First-principles data

We ran transition-state theory on HSE06-D3(BJ)//r2SCAN+rVV10 (no better than guessing on published processes) on the initial uptake of tricarbonyl(trimethylenemethane)ruthenium after the inhibitor ethanol (100 Pa; a full layer wherever it stays) on model native CuO_x surface (Cu2O(100), 5.6 bridge-bonded OH per nm²) relative to an amorphous SiO2 surface (4.1 OH per nm²) (gas-phase precursor at a pressure of 10 Pa) (remark: r2SCAN+rVV10 missed its lab check on sticking probabilities; first steps on ideal surfaces, not a film's selectivity; one patch of a glass that a learned potential made; the reference surface relaxed to a lower form; the slab has a lower form; this approach missed its lab check on selectivity; uptake on oxidised Cu may be too low) and found that its log10 of the uptake rate on oxidised Cu over that on SiO2 at 150 °C is -46.3.